Al2SbAs in P4/mmm was studied in DFT-r2SCAN, where its density of states within about 0.4 eV of the Fermi level equals 0.418 states/eV per atom and its highest zone-centre vibration of the computed cell equals 268.7 cm⁻¹.
Within DFT-PBEsol, Mo₂TiWTe₈ in Pmm2, orthorhombic is found to have a density of states within about 0.4 eV of the Fermi level of 0.473 states/eV per atom.
Al₅Co in I4/mcm, tetragonal was studied in r2SCAN+rVV10, where its density of states within about 0.4 eV of the Fermi level equals 0.289 states/eV per atom.
NbW₃Si₈ in P4/mmm, tetragonal was studied in HLE17, where its density of states within about 0.4 eV of the Fermi level equals 0.207 states/eV per atom.